DFT results

Bi₂Si₃O₉ (P6₃/m, no. 176) by AMSET without the carriers' screening of phonons (r2SCAN's bands fitted to HSE06's, with spin-orbit coupling) → mobility of holes at 600 K by AMSET 1 cm²/(V s), peak power factor with holes at 600 K by AMSET 1.8 μW/(cm K²), Seebeck coefficient with 10¹⁹ holes per cm³ at 600 K by AMSET 447 μV/K, peak figure of merit with holes at 600 K for an assumed lattice 0.10, mobility of holes at 600 K by AMSET along the second-best axis 1 cm²/(V s), rate at which polar phonons scatter holes in the pure crystal at 600 K 664.8 per ps
CdI2-type SiS2 (P-3m1) by AMSET without the carriers' screening of phonons (r2SCAN's bands fitted to HSE06's, with spin-orbit coupling) → mobility of holes at 600 K by AMSET 17 cm²/(V s), Seebeck coefficient with 10¹⁹ holes per cm³ at 600 K by AMSET 551 μV/K, mobility of holes at 600 K by AMSET along the second-best axis 21 cm²/(V s), rate at which polar phonons scatter holes in the pure crystal at 600 K 116.8 per ps, share of polar phonons in the pure crystal's scattering of holes at 600 K 80 %, conductivity with 10¹⁹ holes per cm³ at 600 K by AMSET 19 S/cm
Na2ZnSe2 (Ibam) by AMSET without the carriers' screening of phonons (r2SCAN's bands fitted to HSE06's, with spin-orbit coupling) → mobility of holes at 600 K by AMSET 2 cm²/(V s), peak power factor with holes at 600 K by AMSET 3.1 μW/(cm K²), Seebeck coefficient with 10¹⁹ holes per cm³ at 600 K by AMSET 464 μV/K, peak figure of merit with holes at 600 K for an assumed lattice 0.17, mobility of holes at 600 K by AMSET along the second-best axis 2 cm²/(V s), rate at which polar phonons scatter holes in the pure crystal at 600 K 524.1 per ps
CuGa₃P₂Se₂ (P4̄m2, no. 115), temperature: 600, carriers: holes, doping: 19 by AMSET, without screening, in r2SCAN with spin-orbit coupling → mobility of holes at 600 K by AMSET 19 cm²/(V s), Seebeck coefficient with 10¹⁹ holes per cm³ at 600 K by AMSET 484 μV/K, peak power factor with holes at 600 K by AMSET 26.2 μW/(cm K²)
bismuth scandium sulfide (BiScS₃) (R3c, no. 161) by AMSET without the carriers' screening of phonons (r2SCAN's bands fitted to HSE06's, with spin-orbit coupling) → mobility of holes at 600 K by AMSET 5 cm²/(V s), peak power factor with holes at 600 K by AMSET 8.4 μW/(cm K²), Seebeck coefficient with 10¹⁹ holes per cm³ at 600 K by AMSET 469 μV/K, peak figure of merit with holes at 600 K for an assumed lattice 0.38, mobility of holes at 600 K by AMSET along the second-best axis 5 cm²/(V s), rate at which polar phonons scatter holes in the pure crystal at 600 K 318.4 per ps
PN₂H (P2₁2₁2₁, no. 19) by AMSET without the carriers' screening of phonons (r2SCAN's bands fitted to HSE06's, with spin-orbit coupling) → mobility of holes at 600 K by AMSET 7 cm²/(V s), peak power factor with holes at 600 K by AMSET 2.2 μW/(cm K²), Seebeck coefficient with 10¹⁹ holes per cm³ at 600 K by AMSET 381 μV/K, peak figure of merit with holes at 600 K for an assumed lattice 0.13, mobility of holes at 600 K by AMSET along the second-best axis 6 cm²/(V s), rate at which polar phonons scatter holes in the pure crystal at 600 K 159.9 per ps
Be5Te3Se2 (C2), temperature: 600, bands: hse06, carriers: holes, doping: 19 by AMSET without the carriers' screening of phonons (r2SCAN's bands fitted to HSE06's, with spin-orbit coupling) → mobility of holes at 600 K by AMSET 68 cm²/(V s), mobility of holes at 600 K by AMSET along the second-best axis 65 cm²/(V s), share of polar phonons in the pure crystal's scattering of holes at 600 K 88 %, rate at which polar phonons scatter holes in the pure crystal at 600 K 39.8 per ps, mobility with 10¹⁹ holes per cm³ at 600 K by AMSET 39 cm²/(V s), conductivity with 10¹⁹ holes per cm³ at 600 K by AMSET 63 S/cm
chalcopyrite Ga₂AsP by AMSET without the carriers' screening of phonons (r2SCAN's bands fitted to HSE06's, with spin-orbit coupling) → mobility of holes at 600 K by AMSET 97 cm²/(V s), peak power factor with holes at 600 K by AMSET 43.0 μW/(cm K²), Seebeck coefficient with 10¹⁹ holes per cm³ at 600 K by AMSET 382 μV/K, peak figure of merit with holes at 600 K for an assumed lattice 1.05, mobility of holes at 600 K by AMSET along the second-best axis 97 cm²/(V s), rate at which polar phonons scatter holes in the pure crystal at 600 K 34.5 per ps
AgZnGaS3 (C2221), temperature: 600, bands: hse06, carriers: holes, doping: 19 by AMSET without the carriers' screening of phonons (r2SCAN's bands fitted to HSE06's, with spin-orbit coupling) → mobility of holes at 600 K by AMSET 4 cm²/(V s), mobility of holes at 600 K by AMSET along the second-best axis 5 cm²/(V s), share of polar phonons in the pure crystal's scattering of holes at 600 K 94 %, rate at which polar phonons scatter holes in the pure crystal at 600 K 233.7 per ps, mobility with 10¹⁹ holes per cm³ at 600 K by AMSET 4 cm²/(V s), conductivity with 10¹⁹ holes per cm³ at 600 K by AMSET 6 S/cm
chalcopyrite AgGaSe2 (I-42d), temperature: 600, bands: hse06, carriers: holes, doping: 19 by AMSET without the carriers' screening of phonons (r2SCAN's bands fitted to HSE06's, without spin-orbit coupling) → mobility of holes at 600 K by AMSET 13 cm²/(V s), mobility of holes at 600 K by AMSET along the second-best axis 12 cm²/(V s), share of polar phonons in the pure crystal's scattering of holes at 600 K 91 %, rate at which polar phonons scatter holes in the pure crystal at 600 K 144.7 per ps, mobility with 10¹⁹ holes per cm³ at 600 K by AMSET 11 cm²/(V s), conductivity with 10¹⁹ holes per cm³ at 600 K by AMSET 17 S/cm
ZnInAsSe (R3m, no. 160) by AMSET without the carriers' screening of phonons (r2SCAN's bands fitted to HSE06's, with spin-orbit coupling) → mobility of holes at 600 K by AMSET 53 cm²/(V s), peak power factor with holes at 600 K by AMSET 11.4 μW/(cm K²), Seebeck coefficient with 10¹⁹ holes per cm³ at 600 K by AMSET 303 μV/K, peak figure of merit with holes at 600 K for an assumed lattice 0.39, mobility of holes at 600 K by AMSET along the second-best axis 75 cm²/(V s), rate at which polar phonons scatter holes in the pure crystal at 600 K 74.8 per ps
wurtzite-derived Mg₂PN₃ by AMSET without the carriers' screening of phonons (r2SCAN's bands fitted to HSE06's, with spin-orbit coupling) → mobility of holes at 600 K by AMSET 6 cm²/(V s), peak power factor with holes at 600 K by AMSET 5.4 μW/(cm K²), Seebeck coefficient with 10¹⁹ holes per cm³ at 600 K by AMSET 446 μV/K, peak figure of merit with holes at 600 K for an assumed lattice 0.27, mobility of holes at 600 K by AMSET along the second-best axis 4 cm²/(V s), rate at which polar phonons scatter holes in the pure crystal at 600 K 185.5 per ps
thallium copper tin sulfide (Tl₂Cu₂SnS₄) (Ibam, no. 72) by AMSET without the carriers' screening of phonons (r2SCAN's bands fitted to HSE06's, with spin-orbit coupling) → mobility of holes at 600 K by AMSET 6 cm²/(V s), peak power factor with holes at 600 K by AMSET 3.7 μW/(cm K²), Seebeck coefficient with 10¹⁹ holes per cm³ at 600 K by AMSET 395 μV/K, peak figure of merit with holes at 600 K for an assumed lattice 0.20, mobility of holes at 600 K by AMSET along the second-best axis 5 cm²/(V s), rate at which polar phonons scatter holes in the pure crystal at 600 K 444.4 per ps
ZnInAsS (R3m, no. 160), temperature: 600, bands: hse06, carriers: holes, doping: 19 by AMSET without the carriers' screening of phonons (r2SCAN's bands fitted to HSE06's, without spin-orbit coupling) → mobility of holes at 600 K by AMSET 31 cm²/(V s), mobility of holes at 600 K by AMSET along the second-best axis 45 cm²/(V s), share of polar phonons in the pure crystal's scattering of holes at 600 K 90 %, rate at which polar phonons scatter holes in the pure crystal at 600 K 109.2 per ps, mobility with 10¹⁹ holes per cm³ at 600 K by AMSET 25 cm²/(V s), conductivity with 10¹⁹ holes per cm³ at 600 K by AMSET 41 S/cm